Relaxed structures from a DFT study of Mg at the Σ7 (111) twist grain boundary in fcc Cu

They can include metastable forms and reference structures, such as a clean host or a free molecule. Learned potentials proposed many of the starting structures, and made any amorphous part.

A periodic cell (Cu272Mg), relaxed in r2SCAN with the first 42 atoms held:
273
Lattice="10.0342 5.7932 0 -10.0342 5.7932 0 0.9193 1.8469 27.0566" pbc="T T T"
Cu -2.649 2.04 0.041
Cu -4.966 2.892 0.038
Cu 1.723 2.892 0.038
Cu -0.711 3.716 0.015
Cu 5.978 3.716 0.015
Cu -7.898 6.226 0.034
Cu -1.209 6.226 0.034
Cu 5.481 6.226 0.034
Cu -5.994 7.833 0.041
Cu 0.696 7.833 0.041
Cu -1.621 8.685 0.038
Cu 2.634 9.509 0.015
Cu -0.296 1.278 0.087
Cu -3.052 4.601 0.088
Cu 3.637 4.601 0.088
Cu -5.489 5.315 0.107
Cu 1.201 5.315 0.107
Cu 7.89 5.315 0.107
Cu -3.64 7.071 0.087
Cu 3.049 7.071 0.087
Cu 0.293 10.394 0.088
Cu 1.228 2.668 24.914
Cu -2.705 5.989 24.91
Cu 3.984 5.988 24.91
Cu -4.551 7.746 24.891
Cu 2.138 7.746 24.891
Cu 8.828 7.746 24.891
Cu -2.117 8.461 24.914
Cu 4.572 8.461 24.914
Cu 0.64 11.782 24.91
Cu 3.565 3.552 24.982
Cu -0.69 4.374 24.962
Cu -5.063 5.232 24.956
Cu 1.626 5.232 24.956
Cu -6.964 6.836 24.963
Cu -0.274 6.836 24.963
Cu 6.415 6.836 24.963
Cu 0.22 9.345 24.982
Cu 6.91 9.345 24.982
Cu -4.034 10.167 24.962
Cu 2.655 10.167 24.962
Cu -1.718 11.024 24.956
Cu 2.627 1.79 2.119
Cu 0.245 2.635 2.11
Cu -2.144 3.438 2.106
Cu 4.545 3.438 2.108
Cu -4.528 4.269 2.132
Cu 2.163 4.269 2.134
Cu -6.945 5.101 2.114
Cu -0.255 5.101 2.113
Cu 6.434 5.1 2.114
Cu -9.321 5.946 2.129
Cu -2.631 5.946 2.128
Cu 4.058 5.945 2.129
Cu -5.028 6.754 2.131
Cu 1.663 6.754 2.132
Cu 8.351 6.753 2.131
Cu -0.717 7.583 2.118
Cu 5.972 7.582 2.118
Cu -3.1 8.428 2.11
Cu 3.59 8.428 2.11
Cu 1.201 9.232 2.108
Cu -1.182 10.061 2.133
Cu 1.188 1.523 4.181
Cu -1.199 2.345 4.177
Cu -3.587 3.169 4.178
Cu 3.103 3.169 4.184
Cu -5.98 4.003 4.179
Cu 0.71 4.003 4.181
Cu -1.682 4.825 4.174
Cu 5.007 4.826 4.178
Cu -4.068 5.656 4.184
Cu 2.622 5.655 4.189
Cu 9.311 5.655 4.187
Cu -6.461 6.481 4.182
Cu 0.23 6.48 4.182
Cu 6.918 6.479 4.181
Cu -2.157 7.315 4.179
Cu 4.532 7.315 4.181
Cu -4.544 8.139 4.179
Cu 2.146 8.139 4.179
Cu -0.241 8.962 4.182
Cu -2.635 9.795 4.18
Cu 1.662 10.62 4.178
Cu -0.253 1.244 6.241
Cu 1.658 2.898 6.245
Cu -0.732 3.724 6.239
Cu -3.122 4.551 6.237
Cu 3.569 4.551 6.246
Cu -5.508 5.383 6.241
Cu 1.182 5.38 6.247
Cu 7.869 5.379 6.244
Cu -7.9 6.209 6.241
Cu -1.209 6.205 6.235
Cu 5.479 6.207 6.241
Cu -3.597 7.039 6.241
Cu 3.092 7.037 6.245
Cu -5.987 7.863 6.246
Cu 0.704 7.862 6.245
Cu 7.389 7.862 6.237
Cu -1.687 8.69 6.242
Cu 5 8.691 6.241
Cu -4.077 9.519 6.243
Cu 2.612 9.521 6.242
Cu 0.224 10.344 6.243
Cu 0.213 2.622 8.306
Cu 4.515 3.45 8.311
Cu -2.179 3.45 8.297
Cu -4.563 4.275 8.299
Cu 2.129 4.272 8.309
Cu -6.942 5.111 8.297
Cu -0.257 5.102 8.3
Cu 6.432 5.107 8.306
Cu -2.651 5.932 8.292
Cu 4.038 5.933 8.302
Cu -5.034 6.766 8.306
Cu 1.653 6.763 8.313
Cu 8.335 6.767 8.296
Cu -7.43 7.584 8.311
Cu -0.74 7.577 8.297
Cu 5.945 7.587 8.302
Cu -3.13 8.421 8.306
Cu 3.553 8.421 8.306
Cu 1.169 9.244 8.31
Cu -1.216 10.066 8.305
Cu 0.693 11.726 8.299
Cu -1.693 4.832 10.345
Cu -2.195 7.309 10.347
Cu -0.758 11.456 10.345
Cu 1.152 1.516 10.367
Cu -1.241 2.367 10.364
Cu -3.623 3.162 10.367
Cu 3.073 3.155 10.38
Cu 0.691 3.996 10.37
Cu 4.999 4.835 10.357
Cu -4.086 5.643 10.352
Cu 2.6 5.643 10.361
Cu -6.452 6.489 10.371
Cu 0.223 6.474 10.37
Cu 6.902 6.497 10.368
Cu 4.489 7.322 10.355
Cu -4.567 8.153 10.382
Cu 2.106 8.155 10.391
Cu -0.282 8.936 10.365
Cu -2.648 9.8 10.378
Cu 4.04 9.797 10.366
Cu 1.669 10.634 10.352
Cu -0.724 3.782 12.446
Cu -3.081 4.513 12.389
Cu 3.608 4.516 12.396
Cu 7.799 5.391 12.444
Cu -7.863 6.31 12.397
Cu -1.244 6.256 12.38
Cu 5.43 6.276 12.389
Cu -3.679 6.969 12.407
Cu 3.025 6.98 12.409
Cu 9.688 7.071 12.39
Cu 1.607 2.903 12.46
Cu -5.505 5.348 12.454
Cu 1.189 5.338 12.46
Cu 0.691 7.799 12.475
Cu -5.977 7.884 12.48
Cu 7.367 7.876 12.474
Cu -1.801 8.644 12.453
Cu 4.972 8.685 12.455
Cu 2.675 9.514 12.457
Cu -4.078 9.555 12.456
Mg 0.247 10.321 12.521
Cu 0.305 1.585 14.637
Cu 2.649 2.366 14.591
Cu -1.71 3.228 14.586
Cu 0.714 4.046 14.569
Cu -3.626 4.937 14.641
Cu 3.062 4.929 14.646
Cu -5.479 6.564 14.584
Cu 1.217 6.558 14.596
Cu 7.923 6.57 14.588
Cu -3.041 7.407 14.635
Cu 3.655 7.4 14.639
Cu -0.688 8.189 14.589
Cu 6.002 8.167 14.597
Cu -5.058 9.019 14.599
Cu 1.646 9.002 14.612
Cu 4.071 9.846 14.574
Cu -2.609 9.852 14.562
Cu 5.51 5.646 14.653
Cu -1.188 5.657 14.653
Cu 2.14 11.422 14.658
Cu -0.294 10.729 14.841
Cu -0.242 2.98 16.664
Cu 2.145 3.779 16.665
Cu -2.159 4.612 16.687
Cu 4.533 4.612 16.69
Cu -6.429 5.442 16.674
Cu 0.257 5.444 16.672
Cu 6.957 5.442 16.671
Cu -4.059 6.288 16.683
Cu 2.635 6.288 16.686
Cu -8.352 7.09 16.691
Cu -1.664 7.09 16.688
Cu 5.034 7.091 16.688
Cu -5.975 7.924 16.675
Cu 0.716 7.925 16.684
Cu 7.407 7.932 16.678
Cu -3.591 8.767 16.665
Cu 3.113 8.765 16.676
Cu -1.215 9.55 16.728
Cu 5.494 9.575 16.667
Cu 1.206 10.397 16.743
Cu 9.315 6.319 16.752
Cu 1.188 2.696 18.739
Cu -3.112 3.522 18.748
Cu 3.576 3.519 18.744
Cu -0.718 4.355 18.742
Cu -5.014 5.176 18.743
Cu 1.675 5.178 18.74
Cu -2.633 6.002 18.749
Cu 4.061 6.004 18.748
Cu -6.93 6.829 18.746
Cu -0.241 6.83 18.747
Cu 6.454 6.83 18.746
Cu -4.546 7.663 18.741
Cu 2.149 7.665 18.745
Cu 4.541 8.486 18.743
Cu -4.061 10.143 18.742
Cu 8.833 7.679 18.763
Cu -2.164 8.478 18.758
Cu 0.234 9.308 18.771
Cu 2.638 10.142 18.76
Cu -1.672 10.97 18.765
Cu 0.718 11.799 18.773
Cu -1.683 3.257 20.818
Cu 0.711 4.086 20.807
Cu -3.591 4.907 20.817
Cu 3.099 4.907 20.813
Cu -1.206 5.733 20.812
Cu 5.486 5.73 20.811
Cu -5.509 6.565 20.808
Cu 1.182 6.566 20.807
Cu 7.871 6.567 20.816
Cu -3.12 7.388 20.809
Cu 3.575 7.39 20.804
Cu 10.264 7.394 20.813
Cu -7.421 8.219 20.811
Cu -0.732 8.217 20.822
Cu 5.962 8.218 20.814
Cu -5.029 9.044 20.809
Cu 1.665 9.043 20.82
Cu -2.636 9.876 20.815
Cu 4.061 9.875 20.813
Cu -0.245 10.7 20.829
Cu 2.143 11.524 20.821
Cu -0.239 2.994 22.864
Cu 2.142 3.823 22.887
Cu -2.158 4.627 22.888
Cu 4.532 4.625 22.885
Cu 0.223 5.471 22.875
Cu 6.912 5.471 22.879
Cu -4.087 6.3 22.865
Cu 2.604 6.3 22.862
Cu -8.378 7.11 22.87
Cu -1.691 7.108 22.87
Cu 5 7.109 22.867
Cu -6.003 7.953 22.88
Cu 0.686 7.952 22.883
Cu 7.377 7.954 22.884
Cu -3.586 8.785 22.863
Cu 3.107 8.784 22.864
Cu -1.204 9.615 22.893
Cu 5.488 9.615 22.89
Cu 1.189 10.418 22.891
Cu 3.57 11.263 22.879
Cu -0.74 12.095 22.868

A periodic cell (Cu272Mg), relaxed in r2SCAN with the first 42 atoms held:
273
Lattice="10.0342 5.7932 0 -10.0342 5.7932 0 0.9193 1.8469 27.0566" pbc="T T T"
Cu -2.649 2.04 0.041
Cu -4.966 2.892 0.038
Cu 1.723 2.892 0.038
Cu -0.711 3.716 0.015
Cu 5.978 3.716 0.015
Cu -7.898 6.226 0.034
Cu -1.209 6.226 0.034
Cu 5.481 6.226 0.034
Cu -5.994 7.833 0.041
Cu 0.696 7.833 0.041
Cu -1.621 8.685 0.038
Cu 2.634 9.509 0.015
Cu -0.296 1.278 0.087
Cu -3.052 4.601 0.088
Cu 3.637 4.601 0.088
Cu -5.489 5.315 0.107
Cu 1.201 5.315 0.107
Cu 7.89 5.315 0.107
Cu -3.64 7.071 0.087
Cu 3.049 7.071 0.087
Cu 0.293 10.394 0.088
Cu 1.228 2.668 24.914
Cu -2.705 5.989 24.91
Cu 3.984 5.988 24.91
Cu -4.551 7.746 24.891
Cu 2.138 7.746 24.891
Cu 8.828 7.746 24.891
Cu -2.117 8.461 24.914
Cu 4.572 8.461 24.914
Cu 0.64 11.782 24.91
Cu 3.565 3.552 24.982
Cu -0.69 4.374 24.962
Cu -5.063 5.232 24.956
Cu 1.626 5.232 24.956
Cu -6.964 6.836 24.963
Cu -0.274 6.836 24.963
Cu 6.415 6.836 24.963
Cu 0.22 9.345 24.982
Cu 6.91 9.345 24.982
Cu -4.034 10.167 24.962
Cu 2.655 10.167 24.962
Cu -1.718 11.024 24.956
Cu 2.641 1.79 2.118
Cu 0.258 2.636 2.108
Cu -2.131 3.439 2.107
Cu 4.559 3.439 2.107
Cu -4.514 4.27 2.133
Cu 2.176 4.269 2.133
Cu -6.932 5.101 2.114
Cu -0.243 5.101 2.114
Cu 6.446 5.101 2.115
Cu -9.308 5.946 2.128
Cu -2.619 5.946 2.129
Cu 4.071 5.946 2.129
Cu -5.014 6.754 2.132
Cu 1.675 6.753 2.132
Cu 8.364 6.754 2.131
Cu -0.705 7.583 2.119
Cu 5.985 7.584 2.118
Cu -3.087 8.428 2.11
Cu 3.603 8.429 2.11
Cu 1.213 9.232 2.107
Cu -1.17 10.062 2.133
Cu 1.214 1.523 4.177
Cu -1.172 2.347 4.174
Cu -3.561 3.171 4.18
Cu 3.131 3.169 4.182
Cu -5.955 4.004 4.18
Cu 0.736 4.004 4.179
Cu -1.657 4.827 4.178
Cu 5.033 4.827 4.179
Cu -4.043 5.657 4.188
Cu 2.648 5.656 4.188
Cu 9.336 5.656 4.184
Cu -6.434 6.481 4.183
Cu 0.255 6.48 4.183
Cu 6.943 6.481 4.181
Cu -2.131 7.315 4.182
Cu 4.558 7.316 4.18
Cu -4.517 8.139 4.179
Cu 2.171 8.139 4.178
Cu -0.216 8.962 4.182
Cu -2.61 9.796 4.181
Cu 1.687 10.62 4.176
Cu -0.214 1.245 6.236
Cu -2.601 2.072 6.237
Cu 1.698 2.897 6.238
Cu -0.692 3.729 6.239
Cu -3.083 4.553 6.243
Cu 3.608 4.552 6.244
Cu -5.471 5.382 6.246
Cu 1.22 5.381 6.246
Cu 7.906 5.381 6.243
Cu -7.861 6.208 6.238
Cu -1.171 6.209 6.243
Cu 5.517 6.209 6.24
Cu -3.559 7.038 6.245
Cu 3.13 7.038 6.243
Cu -5.946 7.863 6.246
Cu 0.741 7.862 6.245
Cu -1.649 8.691 6.244
Cu 5.04 8.693 6.241
Cu -4.039 9.521 6.244
Cu 2.65 9.52 6.241
Cu 0.259 10.346 6.238
Cu 0.265 2.627 8.296
Cu -2.12 3.455 8.303
Cu 4.565 3.453 8.314
Cu -4.512 4.274 8.306
Cu 2.178 4.268 8.3
Cu -6.897 5.106 8.304
Cu -0.204 5.112 8.306
Cu 6.477 5.11 8.307
Cu -2.599 5.935 8.301
Cu 4.089 5.935 8.301
Cu -4.985 6.762 8.311
Cu 1.706 6.763 8.31
Cu 8.396 6.766 8.297
Cu -7.375 7.584 8.303
Cu -0.687 7.587 8.309
Cu 6.009 7.591 8.293
Cu -3.083 8.42 8.307
Cu 3.608 8.419 8.303
Cu 1.214 9.249 8.299
Cu -1.172 10.068 8.303
Cu 0.743 11.728 8.291
Cu 1.217 1.526 10.346
Cu 4.587 7.322 10.343
Cu 1.708 10.638 10.348
Cu -0.682 11.438 10.348
Cu -1.163 2.359 10.367
Cu -3.54 3.168 10.37
Cu 3.13 3.151 10.378
Cu 0.746 4 10.364
Cu -1.623 4.841 10.357
Cu 5.05 4.841 10.373
Cu -4.025 5.64 10.36
Cu 2.661 5.628 10.356
Cu -6.401 6.481 10.375
Cu 0.298 6.493 10.383
Cu 6.994 6.491 10.358
Cu -2.127 7.321 10.355
Cu -4.517 8.15 10.381
Cu 2.167 8.166 10.367
Cu -0.221 8.965 10.375
Cu -2.604 9.801 10.371
Cu 4.093 9.792 10.374
Cu 1.653 2.903 12.447
Cu -2.985 4.541 12.411
Cu 3.684 4.454 12.426
Cu 5.625 6.248 12.379
Cu -7.849 6.296 12.388
Cu -1.159 6.272 12.391
Cu -3.587 6.988 12.391
Cu 9.789 6.99 12.382
Cu 5.072 8.747 12.434
Cu 2.673 9.618 12.443
Cu 0.336 10.331 12.403
Cu -0.678 3.725 12.452
Cu 1.197 5.325 12.46
Cu 7.97 5.342 12.457
Cu -5.428 5.365 12.465
Mg 3.119 7.003 12.526
Cu -5.934 7.84 12.479
Cu 0.689 7.897 12.473
Cu 7.453 7.872 12.471
Cu -1.703 8.697 12.454
Cu -4.008 9.53 12.457
Cu 0.238 1.613 14.646
Cu 2.607 2.369 14.594
Cu -1.768 3.232 14.587
Cu 0.663 4.05 14.574
Cu -3.698 4.921 14.63
Cu 2.988 4.936 14.646
Cu 5.396 5.663 14.65
Cu -5.535 6.561 14.6
Cu 1.144 6.56 14.6
Cu 7.84 6.559 14.584
Cu 5.94 8.141 14.597
Cu -0.741 8.164 14.604
Cu -5.108 9.03 14.586
Cu 1.602 9.012 14.575
Cu 4.012 9.833 14.563
Cu -2.681 9.858 14.569
Cu -0.343 10.716 14.63
Cu 2.083 11.439 14.647
Cu -1.269 5.65 14.655
Cu -3.107 7.413 14.652
Cu 3.585 7.418 14.856
Cu -0.295 2.974 16.67
Cu 2.092 3.773 16.672
Cu -2.216 4.607 16.689
Cu 4.476 4.612 16.696
Cu -6.485 5.449 16.669
Cu 0.197 5.436 16.676
Cu 6.897 5.441 16.665
Cu -4.106 6.282 16.684
Cu 2.566 6.266 16.741
Cu 9.272 6.283 16.68
Cu -8.399 7.095 16.686
Cu -1.708 7.093 16.69
Cu -6.017 7.93 16.676
Cu 0.676 7.927 16.68
Cu 7.366 7.924 16.677
Cu -3.637 8.772 16.668
Cu 3.039 8.801 16.735
Cu -1.247 9.572 16.665
Cu 5.436 9.565 16.665
Cu 1.13 10.408 16.686
Cu 5.009 7.084 16.757
Cu 1.149 2.692 18.743
Cu -3.152 3.516 18.746
Cu 3.538 3.519 18.749
Cu -0.762 4.347 18.745
Cu 5.935 4.352 18.743
Cu -5.056 5.177 18.74
Cu -2.669 6.002 18.748
Cu -6.966 6.835 18.745
Cu -0.276 6.828 18.747
Cu -4.579 7.664 18.74
Cu 8.801 7.661 18.743
Cu -2.191 8.487 18.739
Cu 0.197 9.312 18.746
Cu -1.706 10.968 18.739
Cu 0.676 11.8 18.748
Cu 1.627 5.168 18.76
Cu 4.021 6 18.775
Cu 6.427 6.826 18.767
Cu 2.107 7.664 18.767
Cu 4.498 8.49 18.764
Cu 2.584 10.159 18.762
Cu -1.711 3.249 20.812
Cu 0.681 4.081 20.813
Cu -3.618 4.907 20.813
Cu 3.071 4.905 20.824
Cu -1.232 5.73 20.811
Cu 5.462 5.729 20.821
Cu -5.533 6.567 20.807
Cu 1.154 6.564 20.817
Cu 7.851 6.563 20.815
Cu -3.141 7.391 20.802
Cu 3.548 7.391 20.82
Cu 10.237 7.391 20.807
Cu -7.447 8.22 20.814
Cu -0.755 8.218 20.812
Cu 5.935 8.218 20.821
Cu -5.053 9.044 20.81
Cu 1.635 9.046 20.82
Cu -2.657 9.876 20.806
Cu 4.03 9.88 20.815
Cu -0.27 10.7 20.814
Cu 2.114 11.53 20.817
Cu -0.255 2.992 22.863
Cu 2.127 3.822 22.89
Cu -2.171 4.625 22.885
Cu 4.519 4.624 22.888
Cu 0.208 5.47 22.879
Cu 6.902 5.469 22.878
Cu -4.098 6.301 22.863
Cu 2.59 6.3 22.869
Cu -8.393 7.111 22.869
Cu -1.703 7.109 22.867
Cu 4.988 7.108 22.873
Cu -6.016 7.954 22.881
Cu 0.673 7.954 22.884
Cu 7.364 7.952 22.884
Cu -3.597 8.785 22.86
Cu 3.092 8.787 22.866
Cu -1.215 9.615 22.887
Cu 5.474 9.616 22.89
Cu 1.174 10.42 22.888
Cu 3.555 11.266 22.878
Cu -0.751 12.093 22.866

A periodic cell (Cu272Mg), relaxed in r2SCAN with the first 42 atoms held:
273
Lattice="10.0342 5.7932 0 -10.0342 5.7932 0 0.9193 1.8469 27.0566" pbc="T T T"
Cu -2.649 2.04 0.041
Cu -4.966 2.892 0.038
Cu 1.723 2.892 0.038
Cu -0.711 3.716 0.015
Cu 5.978 3.716 0.015
Cu -7.898 6.226 0.034
Cu -1.209 6.226 0.034
Cu 5.481 6.226 0.034
Cu -5.994 7.833 0.041
Cu 0.696 7.833 0.041
Cu -1.621 8.685 0.038
Cu 2.634 9.509 0.015
Cu -0.296 1.278 0.087
Cu -3.052 4.601 0.088
Cu 3.637 4.601 0.088
Cu -5.489 5.315 0.107
Cu 1.201 5.315 0.107
Cu 7.89 5.315 0.107
Cu -3.64 7.071 0.087
Cu 3.049 7.071 0.087
Cu 0.293 10.394 0.088
Cu 1.228 2.668 24.914
Cu -2.705 5.989 24.91
Cu 3.984 5.988 24.91
Cu -4.551 7.746 24.891
Cu 2.138 7.746 24.891
Cu 8.828 7.746 24.891
Cu -2.117 8.461 24.914
Cu 4.572 8.461 24.914
Cu 0.64 11.782 24.91
Cu 3.565 3.552 24.982
Cu -0.69 4.374 24.962
Cu -5.063 5.232 24.956
Cu 1.626 5.232 24.956
Cu -6.964 6.836 24.963
Cu -0.274 6.836 24.963
Cu 6.415 6.836 24.963
Cu 0.22 9.345 24.982
Cu 6.91 9.345 24.982
Cu -4.034 10.167 24.962
Cu 2.655 10.167 24.962
Cu -1.718 11.024 24.956
Cu 2.629 1.789 2.119
Cu 0.246 2.634 2.11
Cu -2.143 3.437 2.107
Cu 4.547 3.437 2.109
Cu -4.525 4.268 2.133
Cu 2.164 4.267 2.135
Cu -6.943 5.1 2.112
Cu -0.254 5.098 2.114
Cu 6.434 5.099 2.114
Cu -9.319 5.945 2.127
Cu -2.63 5.944 2.128
Cu 4.059 5.944 2.131
Cu -5.025 6.753 2.132
Cu 1.664 6.751 2.132
Cu 8.352 6.752 2.131
Cu -0.716 7.58 2.118
Cu 5.972 7.582 2.119
Cu -3.098 8.427 2.11
Cu 3.591 8.427 2.11
Cu 1.203 9.23 2.106
Cu -1.181 10.06 2.132
Cu 1.191 1.52 4.179
Cu -1.197 2.343 4.177
Cu -3.585 3.167 4.182
Cu 3.107 3.166 4.185
Cu -5.977 4.001 4.179
Cu 0.713 3.999 4.183
Cu -1.68 4.821 4.177
Cu 5.01 4.823 4.181
Cu -4.063 5.653 4.186
Cu 2.625 5.652 4.191
Cu 9.313 5.653 4.183
Cu -6.456 6.479 4.182
Cu 0.232 6.475 4.182
Cu 6.919 6.478 4.182
Cu -2.154 7.311 4.179
Cu 4.535 7.313 4.183
Cu -4.54 8.136 4.181
Cu 2.149 8.135 4.177
Cu -0.238 8.958 4.178
Cu -2.633 9.793 4.179
Cu 1.666 10.617 4.173
Cu -0.25 1.242 6.236
Cu 1.663 2.893 6.247
Cu -0.729 3.72 6.243
Cu -3.116 4.547 6.244
Cu 3.573 4.547 6.248
Cu -5.499 5.378 6.242
Cu 1.185 5.374 6.249
Cu 7.872 5.377 6.24
Cu -7.893 6.205 6.234
Cu -1.206 6.198 6.238
Cu 5.482 6.204 6.244
Cu -3.591 7.033 6.246
Cu 3.095 7.033 6.247
Cu -5.98 7.858 6.248
Cu 0.707 7.854 6.239
Cu 7.393 7.86 6.242
Cu -1.683 8.684 6.237
Cu 5.005 8.689 6.244
Cu -4.072 9.515 6.245
Cu 2.618 9.516 6.236
Cu 0.228 10.34 6.231
Cu 0.217 2.619 8.306
Cu -2.171 3.446 8.31
Cu 4.521 3.445 8.314
Cu -4.554 4.269 8.309
Cu 2.134 4.266 8.312
Cu -6.929 5.106 8.288
Cu -0.252 5.097 8.309
Cu 6.437 5.104 8.306
Cu -2.645 5.924 8.304
Cu 4.043 5.928 8.305
Cu -5.027 6.758 8.314
Cu 1.657 6.756 8.314
Cu 8.341 6.763 8.297
Cu -7.42 7.579 8.31
Cu -0.738 7.566 8.292
Cu 5.951 7.584 8.307
Cu -3.125 8.412 8.308
Cu 3.561 8.416 8.308
Cu 1.176 9.235 8.289
Cu -1.215 10.06 8.287
Cu 0.7 11.724 8.279
Cu -0.279 8.919 10.322
Cu 1.689 10.631 10.298
Cu -0.75 11.443 10.316
Cu 1.158 1.517 10.355
Cu -1.227 2.354 10.379
Cu -3.613 3.157 10.382
Cu 3.078 3.151 10.384
Cu 0.696 3.993 10.375
Cu -1.684 4.827 10.366
Cu 5.006 4.829 10.361
Cu -4.08 5.638 10.369
Cu 2.609 5.638 10.365
Cu -6.454 6.482 10.384
Cu 0.232 6.474 10.38
Cu 6.914 6.487 10.372
Cu -2.187 7.308 10.364
Cu 4.5 7.315 10.361
Cu -4.567 8.143 10.386
Cu 2.116 8.15 10.385
Cu -2.647 9.789 10.37
Cu 4.046 9.793 10.373
Cu 0.283 10.29 12.215
Cu -3.069 4.512 12.411
Cu 3.618 4.505 12.405
Cu 7.86 5.354 12.447
Cu -7.939 6.251 12.395
Cu -1.22 6.268 12.398
Cu 5.461 6.265 12.392
Cu -3.654 6.987 12.412
Cu 3.025 6.988 12.411
Cu 9.711 6.971 12.397
Cu -4.063 9.534 12.446
Cu 1.603 2.886 12.459
Cu -0.713 3.743 12.458
Cu -5.503 5.353 12.467
Cu 1.189 5.35 12.452
Cu -6.001 7.852 12.481
Cu 0.692 7.873 12.486
Cu 7.378 7.866 12.475
Cu -1.72 8.7 12.469
Cu 4.947 8.686 12.457
Cu 2.626 9.555 12.453
Mg -0.276 10.715 14.527
Cu 0.292 1.68 14.631
Cu 2.647 2.386 14.595
Cu -1.731 3.231 14.596
Cu 0.715 4.084 14.57
Cu 3.054 4.935 14.648
Cu -5.456 6.579 14.595
Cu 1.219 6.558 14.586
Cu 7.842 6.594 14.59
Cu 3.656 7.392 14.646
Cu -0.706 8.095 14.606
Cu 5.976 8.192 14.6
Cu -5.086 9.025 14.589
Cu 1.683 8.98 14.606
Cu -2.694 9.824 14.574
Cu 4.069 9.846 14.576
Cu -3.637 4.934 14.656
Cu -1.213 5.629 14.663
Cu 5.476 5.654 14.66
Cu -3.056 7.394 14.654
Cu 2.224 11.468 14.675
Cu -0.254 2.991 16.673
Cu 2.135 3.784 16.669
Cu -2.169 4.614 16.704
Cu 4.522 4.612 16.695
Cu -6.425 5.443 16.693
Cu 6.948 5.44 16.667
Cu 0.249 5.454 16.675
Cu -4.065 6.286 16.701
Cu 2.627 6.291 16.69
Cu 9.312 6.304 16.695
Cu -8.367 7.093 16.681
Cu -1.675 7.089 16.704
Cu 5.028 7.094 16.696
Cu -5.985 7.926 16.68
Cu 0.712 7.936 16.676
Cu 7.399 7.933 16.686
Cu -3.605 8.764 16.677
Cu 3.109 8.768 16.68
Cu -1.216 9.56 16.684
Cu 5.488 9.575 16.682
Cu 1.2 10.404 16.709
Cu 1.184 2.697 18.738
Cu 3.57 3.521 18.748
Cu -0.722 4.358 18.75
Cu 1.668 5.18 18.743
Cu -6.938 6.831 18.748
Cu -0.244 6.836 18.75
Cu 6.448 6.83 18.749
Cu -4.553 7.666 18.75
Cu 2.142 7.667 18.745
Cu 4.533 8.487 18.749
Cu -4.068 10.147 18.744
Cu -1.675 10.972 18.744
Cu -3.116 3.521 18.757
Cu -5.019 5.177 18.756
Cu -2.637 6.006 18.762
Cu 4.054 6.006 18.752
Cu 8.832 7.673 18.752
Cu -2.167 8.486 18.754
Cu 0.227 9.315 18.752
Cu 2.628 10.143 18.76
Cu 0.709 11.799 18.752
Cu -1.685 3.254 20.818
Cu 0.709 4.085 20.808
Cu -3.594 4.908 20.823
Cu 3.095 4.909 20.815
Cu -1.207 5.734 20.817
Cu 5.482 5.733 20.813
Cu -5.513 6.567 20.812
Cu 1.178 6.567 20.81
Cu 7.869 6.567 20.81
Cu -3.123 7.392 20.812
Cu 3.569 7.392 20.807
Cu 10.26 7.393 20.806
Cu -7.424 8.22 20.813
Cu -0.735 8.221 20.817
Cu 5.957 8.219 20.817
Cu -5.032 9.047 20.813
Cu 1.657 9.044 20.816
Cu -2.637 9.88 20.81
Cu 4.055 9.876 20.817
Cu -0.25 10.702 20.817
Cu 2.136 11.525 20.815
Cu -0.24 2.993 22.863
Cu 2.141 3.823 22.888
Cu -2.159 4.627 22.89
Cu 4.53 4.627 22.886
Cu 0.222 5.471 22.878
Cu 6.911 5.472 22.877
Cu -4.088 6.301 22.867
Cu 2.602 6.301 22.864
Cu -8.381 7.11 22.868
Cu -1.692 7.11 22.87
Cu 4.998 7.109 22.869
Cu -6.005 7.954 22.882
Cu 0.684 7.953 22.882
Cu 7.375 7.954 22.883
Cu -3.587 8.787 22.863
Cu 3.102 8.785 22.864
Cu -1.205 9.617 22.889
Cu 5.486 9.616 22.892
Cu 1.185 10.419 22.888
Cu 3.566 11.264 22.879
Cu -0.742 12.095 22.864
